First-principles data

We ran MACE-MPA-0 (machine-learned potential) on ZrCaK₂O₄ (F-43m) (remark: without LO-TO splitting) and found that its top zone-centre optical mode is 857 cm^-1.
When TiTlCsF₆ (P3m1) is calculated with PET-OMat-S (machine-learned potential), the mean atomic volume is 20.0 A^3/atom.
We ran PET-OMat-S (machine-learned potential) on TaHfSi₄ (F222) and found that its bulk elastic modulus is 160 GPa.
When a free-standing 2D crystal of NbInS₃ (biaxial in-plane strain ε = +0.75%) is calculated with DFT (LDA) (remark: doubtful), the electronic density of states near the Fermi level (within about 0.2 eV) is 0.369 states/eV per atom.
We ran MACE-MPA-0 (machine-learned potential) on Mg4ZnS5 (C2/m) and found that its E_form is -1.24 eV atom⁻¹.
We ran GFN1-xTB (tight binding) on W₄Se₅S₃ (Cm) (ε_biax = -2.4% in the (100) plane) and found that its strain energy is 14.87 meV/atom and its average in-plane normal stress (+ tensile, − compressive) is -5.707 GPa.
We ran PBE+U on K6Cr2O7 (P21/c) and found that its a-axis lattice constant is 6.626 angstrom, its b-axis length is 9.224 angstrom, its c lattice constant is 11.34 angstrom and its conventional unit cell angle β is 123.7 deg.
When rutile GeO2 (P42/mnm) (-1.6% uniaxial strain along [100]) is calculated with DFT-PBEsol, the wavenumber of the lowest-lying optical phonon at the Brillouin zone centre (negative if imaginary) is 146.0 cm^-1.
When CrLa₂O₆ (I-42m) is calculated with PBEsol+U (remark: doubtful), the harmonic average of the effective mass of holes over crystal directions is 2.352 mₑ.
When Sn₄Ge₃Si₅ (Cm) (external pressure of 4 GPa) is calculated with DFT-PBEsol, the d_max from Si to its first coordination shell is 2.589 angstrom and the volume change is -5.730 %.
When ZrMoN2 (P-6m2) (at 2.5 GPa) is calculated with PW91, the electronic density of states near the Fermi level (within about 0.2 eV) is 0.526 states/eV per atom and the average Fermi velocity is 2.640 10⁵ m/s.
We ran DFT-r2SCAN on Te (Pm-3m) and found that its electronic density of states near the Fermi level (within about 0.2 eV) is 0.535 states/eV per atom and its average Fermi velocity is 16.35 10⁵ m/s.